Calculated properties

- amorphous-phase GeS2, reaction Ge-S + H2S → Ge-SH + H-S of one molecule with one Ge-S bond, attack on the Ge of an GeS3 unit at one 2.15 Å bond chosen for a low saddle point, leaving S shared by 2 Ge with a bridging angle of 105°: rev-vdW-DF2 on r²SCAN+rVV10 geometries (remark: not checked against measurements; a learned potential made the glass) initial-state energy (molecule next to the bond) referenced to the free gas and the bare glass -1.02 eV
- amorphous-phase Si4O5N2, reaction Si-O + HBr → Si-Br + H-O of one molecule with one Si-O bond, one bond selected for low ETS, r = 1.62 Å, θ(Si–O–Si) = 132°, nearest neighbors of attacked Si: 2 O and 2 N, of leaving O: 2 Si: r²SCAN on r²SCAN+rVV10 geometries (remark: not checked against measurements; a learned potential made the glass) initial-state energy (molecule next to the bond) referenced to the free gas and the bare glass -0.07 eV
- amorphous-phase Y2Si2O7, reaction Si-O + HF → Si-F + H-O of one molecule with one Si-O bond, scission of a representative 1.67 Å bond, with 4 O around the attacked silicon and 2 Si subtending 123° at the leaving oxygen: PBE0-D3(BJ) on r²SCAN+rVV10 geometries (remark: not checked against measurements; a learned potential made the glass; the search is unsure in glasses with a metal) initial-state energy (molecule next to the bond) referenced to the free gas and the bare glass -0.90 eV
- amorphous La2Si2O7, reaction La-O + CH3OH → La-OCH3 + H-O of one molecule with one La-O bond, at one 2.16 Å bond picked for a low transition state and for a low product, with the attacked La bonded to 6 O, and the leaving O to 3 La at angles of 127° and 138° to the bond: PBE0-D3(BJ) on r²SCAN+rVV10 geometries (remark: not checked against measurements; a learned potential made the glass; other bonds change too; the search is unsure in glasses with a metal; the starting state may be no true minimum) initial-state energy (molecule next to the bond) referenced to the free gas and the bare glass -1.02 eV
- phosphosilicate glass (PSG) with P:Si = 1:8 (Si32P4O74 model), reaction P-O + CH3OH → P-OCH3 + H-O of one molecule with one P-O bond, single site picked for low TS energy, d(P–O) = 1.59 Å, attacked P coordination 4 O, leaving O coordination 1 P + 1 Si, ∠P–O–Si = 136°: rev-vdW-DF2 on r²SCAN+rVV10 geometries (remark: not checked against measurements; the glass is a bond-switching model) initial-state energy (molecule next to the bond) referenced to the free gas and the bare glass -0.41 eV
- borosilicate glass with a 4:15 molar ratio of boron to silicon (model composition Si30B8O72), reaction B-O + H2 → B-H + H-O of one molecule with one B-O bond, one typical scissile bond of 1.36 Å, first coordination shell of the attacked B: 3 O, of the leaving O: 1 B and 1 Si subtending 149°: r²SCAN+rVV10 (remark: not checked against measurements; the glass is a bond-switching model) initial-state energy (molecule next to the bond) referenced to the free gas and the bare glass -0.09 eV
- glassy SiO_x at x = 1.75 (Si40O70 structural model), reaction Si-Si + NH3 → Si-NH2 + H-Si of one molecule with one Si-Si bond, at one 2.37 Å Si–Si bond selected for a low-lying TS, attacked centre linked to 2 O and 2 Si, leaving centre to 3 O and 1 Si with its back bonds at 103°, 112° and 117° to that bond: rev-vdW-DF2 on r²SCAN+rVV10 geometries (remark: not checked against measurements; the glass is a bond-switching model) initial-state energy (molecule next to the bond) referenced to the free gas and the bare glass -0.32 eV
- amorphous Si28B24N54C8H10 cell representing SiBCN with 8 at.% H, reaction B-N + CH3OH → B-OCH3 + H-N of one molecule with one B-N bond, selected typical bond: 1.51 Å, target B coordination: 2 N and 1 C, leaving N coordination: 1 B and 2 Si, angles to the bond at that N: 124°, 140°: rev-vdW-DF2 on r²SCAN+rVV10 geometries (remark: not checked against measurements; the glass is a bond-switching model; this glass's gap and easiest reactions may be those of defects) initial-state energy (molecule next to the bond) referenced to the free gas and the bare glass -0.58 eV
- organosilicate glass (SiCOH) with one methyl group to each Si (modelled as Si22C22O33H66), reaction Si-O + CH3OH → Si-OCH3 + H-O of one molecule with one Si-O bond, at one 1.63 Å bond picked for a low transition state, with the attacked Si bonded to 3 O and 1 C, and the leaving O to 2 Si at an angle of 132° to the bond: r²SCAN+rVV10 (remark: not checked against measurements; the glass is a bond-switching model) initial-state energy (molecule next to the bond) referenced to the free gas and the bare glass -0.56 eV
- amorphous Al2SiO5, reaction Al-O + NH3 → Al-NH2 + H-O of one molecule with one Al-O bond, at one 1.7 Å bond picked for a low transition state, with the attacked Al bonded to 4 O, and the leaving O to 2 Al at an angle of 126° to the bond: PBE0-D3(BJ) on r²SCAN+rVV10 geometries (remark: not checked against measurements; a learned potential made the glass; other bonds change too; the search is unsure in glasses with a metal) initial-state energy (molecule next to the bond) referenced to the free gas and the bare glass -0.89 eV
- amorphous Si40O40N18C10H14 cell representing SiOCN with 11 at.% H, reaction Si-N + H2S → Si-SH + H-N of one molecule with one Si-N bond, at one 1.74 Å bond picked for a low transition state, with the attacked Si bonded to 1 O, 1 N and 2 C, and the leaving N to 1 H and 2 Si at angles of 113° and 121° to the bond: rev-vdW-DF2 on r²SCAN+rVV10 geometries (remark: not checked against measurements; the glass is a bond-switching model) initial-state energy (molecule next to the bond) referenced to the free gas and the bare glass -0.38 eV
- amorphous-phase Nb2O5, reaction Nb-O + HBr → Nb-Br + H-O of one molecule with one Nb-O bond, scission of a representative 1.94 Å bond, with 7 O around the attacked niobium and 2 Nb subtending 166° at the leaving oxygen: PBE0-D3(BJ) on r²SCAN+rVV10 geometries (remark: not checked against measurements; a learned potential made the glass; the search is unsure in glasses with a metal) initial-state energy (molecule next to the bond) referenced to the free gas and the bare glass 0.82 eV
- porous organosilicate glass (SiCOH) with two methyl groups to three Si (modelled as Si27C18O45H54), reaction Si-CH3 + CH3OH → Si-OCH3 + CH4 of one molecule with one Si-CH3 bond, at one 1.84 Å bond picked as typical, with the attacked Si bonded to 3 O and 1 C, and the leaving C to 3 H and 1 Si at angles of 109°, 111° and 112° to the bond: r²SCAN on r²SCAN+rVV10 geometries (remark: not checked against measurements; the glass is a bond-switching model) initial-state energy (molecule next to the bond) referenced to the free gas and the bare glass -0.30 eV
- hydrogenated amorphous carbon (a-C:H) with 36% H (modelled as C96H54), reaction C=C + HBr → C(Br)-CH of one molecule with one C=C bond, at one 1.32 Å bond picked as typical, with the attacked C bonded to 3 C, and the double bond's other C to 3 C at angles of 116° and 126° to the bond: r²SCAN+rVV10 (remark: not checked against measurements; the glass is a bond-switching model) initial-state energy (molecule next to the bond) referenced to the free gas and the bare glass -0.40 eV
- amorphous Al3O3N, reaction Al-N + NH3 → Al-NH2 + H-N of one molecule with one Al-N bond, at one 1.88 Å bond picked for a low transition state and for a low product, with the attacked Al bonded to 4 O and 1 N, and the leaving N to 4 Al at angles of 89°, 109° and 110° to the bond: r²SCAN+rVV10 (remark: not checked against measurements; a learned potential made the glass; other bonds change too; the search is unsure in glasses with a metal) initial-state energy (molecule next to the bond) referenced to the free gas and the bare glass 0.40 eV
- amorphous silicon nitride with excess silicon and 13 at.% incorporated H (SiN:H, simulated as Si52N56H16), reaction Si-N + HCl → Si-Cl + H-N of one molecule with one Si-N bond, at one 1.73 Å bond picked as typical, with the attacked Si bonded to 1 H, 2 N and 1 Si, and the leaving N to 3 Si at angles of 108° and 127° to the bond: PBE0-D3(BJ) on r²SCAN+rVV10 geometries (remark: not checked against measurements; the glass is a bond-switching model) initial-state energy (molecule next to the bond) referenced to the free gas and the bare glass -0.50 eV